First-principles data

At the r²SCAN level, the Be-Cl pair (Be(Ga)–Cl(O)) in beta-gallium(III) oxide in #12 (most favourable atomic arrangement for each defect charge) (remark: the spin is unsure; not checked against measurements) shows a relaxation volume (charge +2, Fermi level at the valence band top) of 2.8 Å³, a relaxation volume (charge +2, Fermi level at the conduction band bottom) of 17.2 Å³, a slope of the formation energy with tensile biaxial strain in the (001) plane (charge +2, Fermi level at the valence band top) of 90 meV/% and a slope of the formation energy with tensile strain under uniaxial stress along [100] (charge +2, Fermi level at the valence band top) of 88 meV/%.